Simulation summary

perovskite LiNiH₃; PBEsol; G-modulus 63 GPa; Young modulus 156 GPa
Au1 Cs6 In5 Rb2 Tl6 in R3̄c, No. 167; r2SCAN+rVV10; G-modulus 8 GPa; Young modulus 19 GPa
Bi1 K3 Te3 in P2₁3, No. 198; r2SCAN; G-modulus 7 GPa; Young modulus 17 GPa
B4 Se1 Zr3 in P6̄m2, No. 187; PBEsol; G-modulus 178 GPa; Young modulus 417 GPa
Ag2 Cd1 Ni1 O4 in P2/c, No. 13; r2SCAN+U; G-modulus 31 GPa; Young modulus 85 GPa
Hf1 N5 Sc4 in Immm, No. 71; r2SCAN; G-modulus 179 GPa; Young modulus 424 GPa
monoclinic ZrO₂ in P2₁/c, No. 14; r2SCAN; G-modulus 92 GPa; Young modulus 237 GPa; vs expt.: shear modulus = 97 GPa (baddeleyite), Young's modulus = 250 GPa (monoclinic)
Al1 O3 Rh1 in R3m, No. 160; r2SCAN; G-modulus 120 GPa; Young modulus 309 GPa
Cd11 Ge2 Te11 in Pmm2, No. 25; r2SCAN+rVV10; G-modulus 14 GPa; Young modulus 39 GPa
Au1 B3 H3 Na3 in Im3̄, No. 204; r2SCAN; G-modulus 6 GPa; Young modulus 16 GPa
CaAgI3 in C2/m; r2SCAN; G-modulus 4 GPa; Young modulus 10 GPa
Ge1 O6 V2 in P1̄, No. 2; r2SCAN+U; G-modulus 70 GPa; Young modulus 182 GPa